First-principles data

With PBEsol on r²SCAN geometries, we obtain for a Li atom occupying a Mo lattice site in molybdenum monocarbide (P$\bar{6}$m2) (chemical potentials bounded by the elemental phases or spontaneous vacancy formation, competing compounds not considered) (remark: not checked against measurements) a solution energy (Mo-rich, Li from bulk Li) of 3.95 eV and a solution energy (C-rich, Li from bulk Li) of 3.50 eV.
With DFT (r2SCAN), we obtain for an In atom (bonded to 5 O; 3.86 Å from the defect) at an O vacancy (charge 0; the missing O was bonded to 1 In and 2 Zn; nearest metals Zn at 1.7 Å, In at 1.8 Å, Zn at 2.4 Å, In at 3.5 Å and In at 3.5 Å) in non-crystalline In-Zn oxide of metal composition In:Zn = 2:1 (remark: not checked against measurements; a learned potential made the glass; includes a lasting rearrangement of the glass; with the core hole its sign may differ) an initial-state In 1s binding-energy shift (relative to its element's mean in the defect-free film) of 0.30 eV and an initial-state In 1s binding-energy shift (relative to the same atom without the defect) of 0.12 eV.